monoclinic Cs₂NaInI₄ (P2/m, monoclinic) / PET-MAD-S 1.6 (machine-learned potential) / shear modulus (Hill average): 5.93 GPa / Young's modulus (Hill average): 15.34 GPa / Poisson's ratio (Hill average): 0.292 / longitudinal speed of sound in a polycrystal: 2.229 km/s / transverse speed of sound in a polycrystal: 1.207 km/s / elastic Debye temperature: 111.6 K